Simulation summary

## orthorhombic antimony triselenide (#62), $\mathrm{Pb_{Sb}}$, Wyckoff 4c, CN = 6 (Se), d$_{avg}$ = 2.95 Å
r2SCAN+rVV10 results
Bader charge of the Pb atom (defect charge +1): 0.97 e
Bader charge of the Pb atom (defect charge -1): 0.93 e